Computed values

When Li7TaO6 [R3] is calculated with r²SCAN+rVV10, the net moment is 0.00 μB per atom. When Zr$_3$WC$_4$ [P6$_3$/mmc] is calculated with DFT-r2SCAN, the energy of formation is -0.77 eV per atom. We ran DFT-r2SCAN on Ti$_2$CoSi$_2$ [C2/m] and found that its shear modulus is 100 GPa and its Young's modulus is 249 GPa. We ran DFT-r2SCAN on a neutral gallium vacancy defect in Li$_4$GaAl$_3$O$_8$ [P1] (Ga-rich growth conditions) and found that its defect formation energy is 10.25 eV. We ran r²SCAN+U on Sr$_3$Fe$_2$MoO$_9$ [C2/m] and found that its net moment is 0.00 μB per atom. When Mn8TiSi15O40 [P-1] is calculated with r²SCAN+U, the volume is 9.9 Å³ per atom. We ran DFT-PBEsol on MgRhAl [I4mm] and found that its density is 5.55 g/cm³, its energy above competing phases is 136 meV/atom and its states at Fermi level is 0.70 per eV per atom. We ran DFT-r2SCAN on Ti$_8$MoC$_6$Sb$_2$ [Pc] and found that its volume is 13.5 Å³ per atom.